Task: estimate the r²SCAN result for intermetallic Ca3Pd7Cu2 (space group R-3m, No. 166).
Answer: electrons per atom (filled shells, Pd 4d) 9.5, band centre from the Fermi level (filled shells, Pd 4d) -2.73 eV, electrons per atom (filled shells, Cu 3d) 9.8 and band centre from the Fermi level (filled shells, Cu 3d) -2.39 eV

Q: What does r²SCAN+rVV10 give for the strontium palladium nitride Sr6PdN (space group C2/m, No. 12)?
A: The electrons per atom (filled shells, Pd 4d) is 9.8, the band centre from the Fermi level (filled shells, Pd 4d) is -2.97 eV, the electrons per atom (filled shells, N 2p) is 4.9 and the band centre from the Fermi level (filled shells, N 2p) is -2.17 eV.